Simulation summary

| Formula | Space group | Method | Remark | Energy of mixing from HfIrCoIn and HfIrCoZn in the F-43m structure [meV/atom] |
|---|---|---|---|---|
| Hf<sub>2</sub>Ir<sub>2</sub>Co<sub>2</sub>ZnIn | P-4m2 | r²SCAN | doubtful: it includes the strain energy of another functional's geometry | 2.778 |